Calculated properties

RPBE//rev-vdW-DF2 predicts that surface-bound NH on the (111) facet of platinum (cell cross-section 1.29 nm^2) has a mean formation energy per adsorbate (0.8 per nm², against NH3(g) and H2(g)) of 0.77 eV, a mean formation energy per adsorbate (2.3 per nm², against NH3(g) and H2(g)) of 0.84 eV, a mean formation energy per adsorbate (4.7 per nm², against NH3(g) and H2(g)) of 1.09 eV, a mean formation energy per adsorbate (7.0 per nm², against NH3(g) and H2(g)) of 1.38 eV and a mean formation energy per adsorbate (14.8 per nm², against NH3(g) and H2(g)) of 2.65 eV.

r²SCAN on HSE06 geometries predicts that Mo on Hf's site in monoclinic HfO2 (P21/c) (charge 0, spin 1, about C1 symmetry, nucleus: Mo with 7 O at 2.01 to 2.19 Å, part of the defect and with the most spin) has a net spin on the atom (in its Voronoi cell) of 1.599 electrons.

transition-state theory on optB88-vdW//r²SCAN+rVV10 predicts that the reaction thiophene → C4H3S* + H* (by C-H scission) on Ru(0001) (clean surface) (cell footprint 1.01 nm², gas pressure set to 10 Pa) (remark: r2SCAN+rVV10 missed its lab check on sticking probabilities; with estimated vibrations) has a Arrhenius activation energy of the reaction from the adsorbed state (250 °C) of 0.82 eV, a log10 of the rate constant of the reaction from the adsorbed state in s⁻¹ (250 °C) of 5.6, a log10 of the reverse rate constant in s⁻¹ (250 °C) of 8.2 and a log10 of the reaction probability per collision (250 °C) of 0.0.

rev-vdW-DF2 gives an adlayer of Cp on Al/Ni-terminated NiAl(110) (cell cross-section 1.64 nm^2) (remark: a forced packing, past saturation) a work function (6.1 per nm²) of 4.14 eV and a mean Bader charge per adsorbate (6.1 per nm²) of -0.64 e.

a collision-limit estimate on CCSD(T)//PBE0-D3(BJ) predicts that the gas-phase reaction BMe2(NEt2) → BMe(NEt2) + Me (remark: not checked against measurements) has a log10 of an upper bound on the high-pressure rate constant in s⁻¹ (200 °C) of -27.9, a log10 of an upper bound on the high-pressure rate constant in s⁻¹ (300 °C) of -19.7 and a log10 of an upper bound on the high-pressure rate constant in s⁻¹ (400 °C) of -14.0.

r²SCAN with spin–orbit coupling + Boltzmann transport with a constant mean free path gives hexagonal GeNb₃S₆ (P6₃/mcm, hexagonal) (r2SCAN-relaxed structure) (remark: not checked against measurements) a transverse orbital magnetoresistance Δρ/ρ (averaged over three axes, with field times mean free path at 100 T nm) of 2.9 %, a transverse orbital magnetoresistance Δρ/ρ (averaged over three axes, with field times mean free path at 1000 T nm) of 71 %, a longitudinal orbital magnetoresistance Δρ/ρ (averaged over three axes, with field times mean free path at 100 T nm) of 0.059 % and a longitudinal orbital magnetoresistance Δρ/ρ (averaged over three axes, with field times mean free path at 1000 T nm) of 0.54 %.

GGA-PBEsol predicts that interstitial oxygen in a monoclinic HfO₂(001) stack between TiN(111) electrodes (in the electrode, 3.5 Å from interface 1, 6.3×10¹³ cm⁻²) (remark: one site in one model; the defect moves or rebonds away from this site; only metastable here; the oxide holds a little charge at the Fermi level; only its sign was checked against measurements) has a shift of the electron barrier (positive if the effective work function rises) of 0.01 eV.

r²SCAN+rVV10 predicts that the monoclinic P21/c phase of ZrO₂ with 12.5% substitutional Mo on the cation sublattice, compensated by vacancies on 6.25% of the same sublattice (fully relaxed Zr₂₆Mo₄O₆₄ supercell, one special quasi-random structure) has a density of 5.637 g/cm³ and an effective polar phonon frequency of 337 cm-1.

a collision-limit estimate on CCSD(T)//PBE0-D3(BJ) gives the gas-phase reaction GaMe3(py) → GaMe3 + pyridine (py: pyridine) (remark: not checked against measurements) a log10 of an upper bound on the high-pressure rate constant in s⁻¹ (200 °C) of 9.2, a log10 of an upper bound on the high-pressure rate constant in s⁻¹ (300 °C) of 10.7 and a log10 of an upper bound on the high-pressure rate constant in s⁻¹ (400 °C) of 11.8.

r²SCAN + Boltzmann transport with a constant relaxation time predicts that hexagonal LuPtIn (P-62m, hexagonal) (r2SCAN-relaxed structure) (remark: this method missed its lab check on Hall coefficients for a constant mean free path; so anisotropic that a polycrystal's value can lie far from the mean) has an ordinary weak-field Hall coefficient at 295 K (negative if electron-like) (field along a) of 2.72 ×10⁻¹⁰ m³/C, an ordinary weak-field Hall coefficient at 295 K (negative if electron-like) (field along c) of 16.2 ×10⁻¹⁰ m³/C and an ordinary weak-field Hall coefficient at 295 K (negative if electron-like) (averaged over directions) of 7.22 ×10⁻¹⁰ m³/C.

HSE06 ΔSCF on r²SCAN geometries predicts that P on Si's site next to interstitial H in alpha-quartz SiO2 (P3221) (charge 0, atom: O with 1 Si at 1.61 Å and 1 P at 1.67 Å, 1.7 Å from the defect) (remark: such values missed their lab check) has a core-level O 1s binding-energy shift (relative to the perfect crystal) of -0.55 eV.

r²SCAN+rVV10 predicts that nonpolar orthorhombic Pbcn HfO₂ co-doped with 6.25 cat.% Al and 3.12 cat.% Ce and charge-compensated by vacancies on 1.56% of the oxygen sites (fully relaxed Hf₂₉Al₂CeO₆₃ supercell, one special quasi-random structure) has a volume per cation site of 35.65 Å³.